Q: What does HSE06 give for MoW4 (No. 69) (uniaxially strained by +1.6% along [010])?
A: The mean density of states in a window of roughly ±0.2 eV centred on E_F is 0.349 states/eV per atom, the strain energy per atom is 4.438 meV atom⁻¹ and the applied uniaxial stress (σ > 0 for tension) is 5.682 GPa.

Q: What does SCAN give for antiperovskite AlTi3C (uniaxially strained by +2.25% along [110])?
A: The mean density of states in a window of roughly ±0.2 eV centred on E_F is 0.597 states/eV per atom, the strain energy per atom is 5.623 meV atom⁻¹ and the applied uniaxial stress (σ > 0 for tension) is 4.980 GPa.

Q: What does GGA-PBEsol give for RhCoF6 (No. 148)?
A: The mean density of states in a window of roughly ±0.2 eV centred on E_F is 0.660 states/eV per atom, the spin polarisation in the vicinity of the Fermi level is -89.64 %, the G_H is 35.13 GPa, the Hill-averaged Young's modulus is 82.33 GPa, the elastic constant C11 is 77.55 GPa and the elastic constant C12 is -1.78 GPa.

Q: What does GGA-PBEsol give for CoRuMgSi (No. 216) (constrained to the MgRuRhSi lattice)?
A: The mean density of states in a window of roughly ±0.2 eV centred on E_F is 0.655 states/eV per atom, the mean magnitude of the group velocity on the Fermi surface is 3.985 10⁵ m/s, the largest single-site spin moment (m_max) is 0.000 Bohr magnetons, the direction-averaged Drude plasma frequency is 5.248 eV and the direction-averaged ρλ is 10.43 10⁻¹⁶ Ω m².

Q: What does HSE06 give for Y3AsS2 (No. 164) (constrained to the Sc3AsS2 lattice)?
A: The mean density of states in a window of roughly ±0.2 eV centred on E_F is 0.261 states/eV per atom.

Task: estimate the r2SCAN+rVV10 result for Sn5SiC2 (R3m).
Answer: mean density of states in a window of roughly ±0.2 eV centred on E_F 0.192 states/eV per atom

Task: estimate the rSCAN result for In3Ga (Pm-3m).
Answer: mean density of states in a window of roughly ±0.2 eV centred on E_F 0.451 states/eV per atom

Q: What does r²SCAN give for HfPtZn2 (F-43m)?
A: The mean density of states in a window of roughly ±0.2 eV centred on E_F is 0.371 states/eV per atom and the mean magnitude of the group velocity on the Fermi surface is 4.549 10⁵ m/s.